DFT results

## amorphous InGaZnO$_{4}$ (a-InGaZnO$_{4}$), O atom (bonded to 2 In and 1 Ga; 2.86 Å from the defect) at interstitial H (charge +1; as a hydroxyl; nearest metals Zn at 2.5 Å, Ga at 2.5 Å, In at 2.6 Å, In at 3.4 Å and In at 3.4 Å)
r²SCAN results
remark: such values missed their lab check; a learned potential made the glass
quadrupole coupling C_Q of ¹⁷O: 3.86 MHz
field-gradient asymmetry η: 0.16